Calculated properties

Compound & Symmetry & Case & Functional & Remark & Result \\
\hline
monoclinic indium gallium zinc oxide (InGaZnO4) & P2/m, monoclinic & magnesium-vacancy pair (Mg_Zn–Vac_O), cations ordered, O site, first shell of 3 In + 1 Zn with mean distance 2.12 Å, m_tot = 1 μB at q = +1 and 0 μB at q = 0, metastable (not lowest-energy) state at q = 0 & HISS & one charge is never the lowest (negative U); the pair isn't bound at some charges; such values missed their lab check & energy released on relaxing charge state +1 from the equilibrium geometry of charge state 0 to its own 1.12 eV; HR factor, q = +1, starting at the q = 0 geometry 44; effective vibrational energy ħΩ of the charge +1 state along the +1/0 configuration coordinate 21 meV; energy released on relaxing charge state 0 from the equilibrium geometry of charge state +1 to its own 0.94 eV; HR factor, q = 0, starting at the q = +1 geometry 35; effective vibrational energy ħΩ of the charge 0 state along the +1/0 configuration coordinate 22 meV \\
diamond cubic Si & - & indium substitutional (In_Si), 1×10²⁰ cm⁻³ of defects in the -1 charge state, neglecting phonon-carrier scattering & r2SCAN + T-matrix and Boltzmann transport & this method missed its lab check on dopants that give free carriers & defect contribution to the mean phonon scattering rate at 1 THz 0.38 ns⁻¹; defect contribution to the mean phonon scattering rate at 1.5 THz 3.3 ns⁻¹; defect contribution to the mean phonon scattering rate at 2 THz 38 ns⁻¹; defect contribution to the mean phonon scattering rate at 3 THz 100 ns⁻¹; defect contribution to the mean phonon scattering rate at 4 THz 96 ns⁻¹; defect contribution to the mean phonon scattering rate at 6 THz 92 ns⁻¹ \\